Al3Ti in I4/mmm, (213) surface, outer planes as cut: Ti/Al/Al/Al at depths of 0.0/0.4/0.7/1.1 Å, axes: 3.8 × 3.8 × 8.6 Å by rev-vdW-DF2 (remark: not checked against measurements) => work function Φ 3.89 eV
wurtzite ZnO in P63mc, Fe on Zn's site, charge +1, 5 unpaired electrons, no free-carrier scattering, 1e20 defects/cm³ by HSE06 (partly with r2SCAN force constants) + T-matrix and Boltzmann transport (remark: the same calculation in r2SCAN missed its lab check on dopants that give free carriers; the defect's scattering is probably a little low; leaves out scattering by the defect's spin or reorientation; the longest shear waves are probably too slow) => mean phonon-defect scattering rate τ⁻¹ at a frequency of 0.5 THz 0.0029 ns⁻¹, mean phonon-defect scattering rate τ⁻¹ at a frequency of 1 THz 0.045 ns⁻¹
Σ3 [11̄0]((554̄)/(1̄1̄8)) asymmetric tilt GB of fcc Cu by DFT-PBEsol (remark: not checked against measurements) => work of separation, W_sep 3.00 J/m²
the gas-phase reaction AlHF2 → AlF + HF by r2SCAN+rVV10//PBE0-D3(BJ) (remark: the same calculation in ωB97M-V missed its lab check on main-group barriers) => activation enthalpy at 298 K (one step) 299.3 kJ/mol